* intermetallic Mg4IrPtAl2 (P-6m2): PET-OMAD-S (machine-learned potential) elastic constant C44 45.23 GPa, Poisson's ratio (Hill average) 0.294, longitudinal speed of sound in a polycrystal 4.895 km/s, transverse speed of sound in a polycrystal 2.643 km/s, elastic Debye temperature 338.7 K
* Ga6TeSe2S3 (P3m1): PET-OMat-S+D3(BJ) (machine-learned potential) elastic constant C44 9.26 GPa, Poisson's ratio (Hill average) 0.249
* PtNiSi (platinum nickel silicide) (P4/nmm): PET-OMat-S (machine-learned potential) elastic constant C44 56.35 GPa, Poisson's ratio (Hill average) 0.364, longitudinal speed of sound in a polycrystal 4.916 km/s, transverse speed of sound in a polycrystal 2.271 km/s, elastic Debye temperature 324.8 K
* W2Ir3Ru3 (P-3m1): MACE-MPA-0 (machine-learned potential) elastic constant C44 167.7 GPa, Poisson's ratio (Hill average) 0.281, longitudinal speed of sound in a polycrystal 6.046 km/s, transverse speed of sound in a polycrystal 3.338 km/s, elastic Debye temperature 452.8 K
* intermetallic Ta8Ni (I4/mmm): EAM (force field) elastic constant C44 84.13 GPa, Poisson's ratio (Hill average) 0.355, longitudinal speed of sound in a polycrystal 3.882 km/s, transverse speed of sound in a polycrystal 1.841 km/s, elastic Debye temperature 238.6 K
* Ti2FeN (titanium iron nitride) (P63/mmc): r²SCAN (remark: doubtful) elastic constant C44 52.14 GPa, orbital moment of the most magnetic element 0.049 μB, Poisson's ratio (Hill average) 0.285, longitudinal speed of sound in a polycrystal 6.327 km/s, transverse speed of sound in a polycrystal 3.469 km/s, elastic Debye temperature 502.1 K
* La2Pt4InSi3 (P-4m2): PET-MAD-S 1.6 (machine-learned potential) elastic constant C44 51.09 GPa, Poisson's ratio (Hill average) 0.373, longitudinal speed of sound in a polycrystal 3.899 km/s, transverse speed of sound in a polycrystal 1.757 km/s, elastic Debye temperature 220.1 K
* intermetallic Ta8Nb2MnMo (I4/mmm): SevenNet-0 (machine-learned potential) elastic constant C44 24.91 GPa, Poisson's ratio (Hill average) 0.439, longitudinal speed of sound in a polycrystal 4.194 km/s, transverse speed of sound in a polycrystal 1.382 km/s, elastic Debye temperature 180.5 K